DFT results

Q: What does HSE06 give for neutral Cu(S) (next to 1 Cu and 3 Sc) in Sc5CuS8 (F-43m, No. 216) (cell size N_atoms = 28)?
A: The calculated largest energy gap near the Fermi level is 2.063 eV and the calculated electronic gap between occupied and empty levels is 0.000 eV.

Q: What does LAK give for Ca3InN3 (Cmcm, No. 63)?
A: The calculated largest energy gap near the Fermi level is 0.528 eV and the calculated electronic gap between occupied and empty levels is 0.528 eV.